crystal & symmetry & system & functional & remark & result \\
\hline
Y5Ga4 & C2/m & - & N12 & - & density of states within about 0.4 eV of the Fermi energy 0.838 states/eV per atom \\
Ca3Cu2O4Br2 & I4/mmm & - & rVV10 & - & density of states within about 0.4 eV of the Fermi energy 0.151 states/eV per atom \\
Ti2W3N5 & P-6m2 & - & HISS+SOC & - & density of states within about 0.4 eV of the Fermi energy 0.202 states/eV per atom \\
La3PSe2 & C2/m & - & HSE06 hybrid DFT & - & density of states within about 0.4 eV of the Fermi energy 0.370 states/eV per atom \\
Zr6NbRh5 & Immm & - & GGA-PBEsol & - & density of states within about 0.4 eV of the Fermi energy 0.765 states/eV per atom; Voigt–Reuss–Hill shear modulus 43.58 GPa; Young's modulus (Voigt–Reuss–Hill average) 120.6 GPa; Poisson's ratio from the Hill-averaged bulk and shear moduli 0.384; polycrystalline longitudinal elastic wave velocity vl 5.029 km/s; isotropic aggregate VS 2.181 km/s \\
TiMoAl6 & P4/mmm & neutral Al-on-Mo antisite, 32-atom simulation cell & r2SCAN+SOC & - & density of states within about 0.4 eV of the Fermi energy 0.316 states/eV per atom \\
Hf2Cr3Al & R-3m & Al-site Zn, 1/4 substitution & r2SCAN+SOC & - & density of states within about 0.4 eV of the Fermi energy 1.043 states/eV per atom \\
YPdAs & P4/nmm & - & HSE06 hybrid DFT & - & density of states within about 0.4 eV of the Fermi energy 0.059 states/eV per atom \\
PtPd4Cu4 & I4/mmm & - & SOGGA & - & density of states within about 0.4 eV of the Fermi energy 1.013 states/eV per atom \\
Fe3Ni & R-3m & neutral vacancy on the Ni sublattice, 32-atom simulation cell & r2SCAN meta-GGA & - & density of states within about 0.4 eV of the Fermi energy 0.618 states/eV per atom; electron spin polarization in an energy window around EF -57.50 %; net magnetic moment of the simulation cell (spin only) 71.8 μ_B; largest single-site spin moment (m_max) 2.905 μ_B \\
NbSe2 & P63/mmc & Se-site Sb (site 2 of 2), 1/32 substitution & GFN1-xTB (tight binding) & doubtful: the cells may differ in a second way, such as a distortion that only some of them made, so their differences needn't come from the stated change & density of states within about 0.4 eV of the Fermi energy 1.004 states/eV per atom \\
ordered Sn0.5Si1.5GeC & Fmm2 & - & GFN1-xTB (tight binding) & doubtful: it relaxed to a cell whose proportions differ from the given one's by over 8% & density of states within about 0.4 eV of the Fermi energy 0.164 states/eV per atom \\